| crystal | system | theory | remark | transition-state energy (relative to the separated reactants) [eV] | shift of the transition-state energy by the inhibitor (inhibited less uninhibited surface, each at its best site) [eV] |
|---|---|---|---|---|---|
| bare W(110) | reaction HfCl4 → HfCl3* + Cl* at a full inhibitor layer of pinacolborane (bound by HBpin → BC6H12O2* + ½ H2; 2.7 per nm²), 1.48 nm² cell | r2SCAN+rVV10 | not checked against measurements; from a constrained structure, not a true saddle; the inhibitors move aside, over an unknown barrier; the top may be a constrained point on the way into the layer | 0.38 | 3.40 |